Simulation summary

YZrPSe in No. 160, (112̄0) surface plane, thickness t = 5.7 Å by PET-OMat-S (machine-learned potential) => specific surface energy 1.18 J/m2
Zr₄AsN₂S in No. 187 by OFR2 (remark: doubtful: it includes the strain energy of another functional's geometry) => formation energy from the elements -1.69 eV per atom
Au₂Cu₃, (001)-oriented slab, about 15 Å thick, with silver in place of the outermost gold by r2SCAN meta-GGA => calculated bandgap 0.00 eV
W₃MoSe₃Te₅ in No. 156, Nb atom occupying a W lattice site (next to 6 Se), 1 out of 9 by HSE06 hybrid DFT => calculated width of the largest electronic gap close to EF 0.563 eV, calculated E_gap (HOMO-LUMO) 0.000 eV
ordered CdS₀.₂Te₀.₈ in No. 8 by r2SCAN+D4 (remark: doubtful: it includes the strain energy of another functional's geometry) => formation energy from the elements -0.59 eV per atom
VNiGe in No. 11, (010) surface plane, thickness t = 12.1 Å by HSE06 hybrid DFT => vacuum work function 4.60 eV
ThCl4 in I41/a, (100) surface, 6.4 Å film by HSE06 hybrid DFT (remark: doubtful: the cells may differ in a second way, such as a distortion that only some of them made, so their differences needn't come from the stated change) => film thickness measured between the outermost atomic centers 5.787 angstrom
Hf₂TiNbN₄ in No. 160, (112̄0) surface plane, thickness t = 7.8 Å by HSE06 hybrid DFT (remark: doubtful: it includes the strain energy of another functional's geometry) => specific surface energy 2.57 J/m2
marcasite-type nickel diselenide in No. 58 by TM => mean density of states in a window of roughly ±0.4 eV centred on EF 0.669 states/eV per atom
Sc₃GeTe₂ in No. 70, (001) surface plane, thickness t = 12.0 Å by r2SCAN meta-GGA => vacuum work function 3.69 eV
VCoSi in No. 62, (001) surface plane, thickness t = 6.8 Å by PET-OMat-S (machine-learned potential) => specific surface energy 2.80 J/m2
Cd₃Zn₂S₂Te₃ in No. 160 by DFT-LDA (remark: doubtful: it includes the strain energy of another functional's geometry) => formation energy from the elements -0.45 eV per atom
BaMgSi in No. 62, (010) surface plane, thickness t = 11.9 Å by HSE06 hybrid DFT => ionization potential (IP) 3.09 eV
In₃Al₄P₆As in No. 8, Ge atom occupying an Al lattice site (site 3 of 4), 1 out of 12 by r2SCAN+rVV10 => calculated width of the largest electronic gap close to EF 1.389 eV, calculated E_gap (HOMO-LUMO) 0.000 eV
ordered In₀.₅Al₀.₅S in No. 46, (010) surface plane, thickness t = 9.0 Å by DFT-LDA => ionization potential (IP) 5.58 eV
SrYAuSe3 in P21/m by GGA-PBEsol => V/N 25.1 A^3/atom